| compound | case | method | remark | slab LUMO energy vs. vacuum after reaction, with any gas-phase product removed [eV] |
|---|---|---|---|---|
| (110) surface of silicon with every outermost atom terminated by a single hydrogen atom | etch step (*Si)(*SiH)SiI2 → the surface without it + SiI2(g) (SiI2 leaving; once the site has reacted with 1 HI), 1.25 nm² supercell | HSE06-D3(BJ)//r2SCAN+rVV10 | its k-points omit Γ, so the gap may be too wide | -3.27 |